Computed values

Within LDA, the (11-20) surface plane of ordered ZnS0.5Se0.5 in #156 (film 7.8 angstroms in thickness) is found to have an electron affinity of 3.67 eV.
Ga5InAs6 in P3m1 was studied in PBEsol, where its calculated ε(lowest unoccupied) − ε(highest occupied) equals 0.000 eV.